Computed values

| formula | space group | functional | volume per atom [Å3/atom] |
|---|---|---|---|
| hexagonal YGaO3 | No. 185 | DFT (r2SCAN) | 12.3 |
| Ag2HfGeO5 | P41 | DFT (r2SCAN) | 14.3 |
| ScMnSi | P4/nmm | DFT (r2SCAN) | 16.7 |
| Y4O5 | C2 | r²SCAN+rVV10 | 16.7 |
| GeSiN2S | No. 2 | r²SCAN+rVV10 | 15.1 |
| La2NiInO6 | Pmn21 | r²SCAN+U | 12.8 |
| CsSbTe2 | No. 166 | r²SCAN+rVV10 | 38.8 |
| Mn2InTiTe5 (manganese indium titanium telluride) | No. 156 | r²SCAN+rVV10 | 29.5 |